DFT results

crystal  space group  system  theory  remark  result
Si(111), with one OH on each top Si atom  -  In atom (in C2H6In; bonded to 2 C, and to O of the surface) of reacted InMe3 (split into C2H7InO (with OH from the slab, with no bond to the surface) and CH3 (on Si)), coverage 0.87 per nm²  r2SCAN ΔSCF on r2SCAN+rVV10 geometries  not checked against measurements; an idealized termination; other products may be lower  initial-state part of the In 3d5/2 shift (relative to In bonded to 3 C in gaseous InMe3) 0.86 eV
reaction Rh(EtCp)(cod)* + O* → Rh(cyclo[CH2CH2CHCHCH2CHCHCH])(EtCp)* + OH* on Rh(100)  -  cod: 1,5-cyclooctadiene  harmonic transition-state theory on RPBE//rev-vdW-DF2  a bond is so stretched that an adsorbate may be little more than its pieces; a lower path, on which other bonds change too, may exist  log10 of the backward rate constant in s⁻¹ (300 °C, per site at unit coverages) -8.6
parallel-plate capacitor of wurtzite-type Al0.67Sc0.33N(0001) with both Mo(110) plates grounded  -  8 cation planes thick, ordered alloy with zigzag chains of the rarer cation, bcc Mo strained to fit the film, abrupt single-domain model, with 1 N removed and 1 O added for each outermost cation at its top interface, polarized toward the top interface  r2SCAN+rVV10  not checked against measurements  shift of the top interface's electron barrier from the stoichiometric interface's -0.54 eV
MoC  P-6m2  Hf migration by the vacancy mechanism, on Mo's site, paired with a vacancy of Mo  PBEsol on r2SCAN geometries  not checked against measurements  solute-vacancy binding energy (positive if they attract) 0.43 eV
HZO (HfZrO4)  No. 7  Y–Ti defect pair (Y_{Hf}–Ti_{Hf}), polar orthorhombic phase, Hf and Zr in alternate (001) planes, charge 0, spin 1/2, about C1 symmetry, nucleus: Zr with 7 O at 2.03 to 2.25 Å, 3.18 Å from the atom with the most spin  DD-PBE0 on HSE06 geometries  not checked against measurements; a lower, rearranged state exists  quadrupole coupling eQVzz/h of ⁹¹Zr -31.8 MHz
amorphous indium gallium oxide with an atomic In:Ga ratio of 1:5  -  O atom (neighbours Ga at 1.81 Å (which has 4 O), Ga at 1.88 Å (5 O), In at 2.16 Å (5 O); 2.51 Å from the defect) at an O vacancy holding one H (charge -1; as H on metal; the missing O was bonded to 1 In and 2 Ga; nearest metals Ga at 1.3 Å, Ga at 2.0 Å, In at 2.2 Å, Ga at 3.5 Å and Ga at 3.6 Å)  r²SCAN  not checked against measurements; a learned potential made the glass; metals trap two of the electrons, and in HSE06 such forms are almost never as stable as charge +1; without the cell's charged background, about 0.2 eV higher per unit of positive charge; with the core hole its sign may differ  initial-state O 1s binding-energy shift (relative to its element's mean in the defect-free film) -0.46 eV; initial-state O 1s binding-energy shift (relative to the same atom without the defect) -0.57 eV
the intermediate in the aqueous cleavage of the Ge-O bond of GeH2(SiH3)-OH (a cluster model of SiGe) by water  -  3 further explicit waters, in pure water, associative path; at this point: adduct  ωB97M-V/SMD//B3LYP-D4  -  Ge-O Wiberg bond order (bond to the leaving group) 0.34; intrinsic atomic orbital charge on the central Ge 0.60 e; intrinsic atomic orbital charge on the leaving O -0.72 e
4H-silicon carbide  -  Hg substituting for Si, 4H polytype, charge +1, spin 3/2, on the hexagonal site of Si, about C3v symmetry, nucleus: Si with 4 C at 1.88 to 1.89 Å, 3.36 Å from the atom with the most spin, mean of 3 alike  r2SCAN on HSE06 geometries  -  net spin on the atom (in its Voronoi cell) -0.001 electrons
hydroxylated (-111) surface of monoclinic HfO2 with 2.3 terminal OH/nm² and 2.3 bridging OH/nm²  -  band of the rock of CH3 bonded to C (mixed with the twist of CH2 bonded to C and Zn; the higher in wavenumber of 2 such; one mode per cell) at the reacting site after the step O-H* + ZnEt2 → O-ZnEt* + C2H6, in-plane cell area of 1.3 nm²  GGA-PBEsol  not checked against measurements; the product may have lower forms  infrared intensity (per cell, field normal to the surface) 0.2 km/mol
a bilayer of SnSSe (Se-Sn-S from the bottom) on HfSe2 midway between AbC AcB and AbC BaC stacking  -  sites lettered from the bottom, anions in capitals, strained to a common lattice  HSE06-D3(BJ) on r2SCAN+rVV10 geometries  not checked against measurements; sensitive to the layer spacing, which this method didn't relax  energy relative to AbC AcB stacking 32.29 meV per unit cell
amorphous InGaZnO_x (In/Ga/Zn molar ratio 1/2/1)  -  O atom (bonded to 1 In, 1 Ga and 1 Zn; 3.24 Å from the defect) at interstitial H (charge -1; as a hydroxyl; nearest metals Zn at 2.5 Å, Ga at 2.5 Å, Ga at 2.6 Å, Zn at 2.9 Å and Ga at 3.1 Å)  r²SCAN  such values missed their lab check; a learned potential made the glass; it may ionize in a larger cell; metals trap two of the electrons, and in HSE06 such forms are almost never as stable as charge +1; includes a lasting rearrangement of the glass  quadrupole coupling C_Q of ¹⁷O 6.13 MHz; field-gradient asymmetry η 0.28
hafnium silicate (HfSiO4)  No. 141  Cu substituting for Hf, charge 0, spin 3/2, about Cs symmetry, nucleus: O with 1 Si at 1.64 Å, 1 Cu at 2.02 Å and 1 Hf at 2.27 Å, 2.02 Å from the atom with the most spin  HSE06  a lower, rearranged state exists; the ground state is unsure  isotropic ¹⁷O hyperfine coupling a -25.1 MHz; axial ¹⁷O hyperfine coupling b (A∥ = a + 2b) -5.30 MHz; quadrupole coupling eQVzz/h of ¹⁷O 5.20 MHz; field-gradient asymmetry η 0.56; net spin on the atom (in its Voronoi cell) 0.119 electrons; net s spin on the atom (in its PAW sphere) 0.010 electrons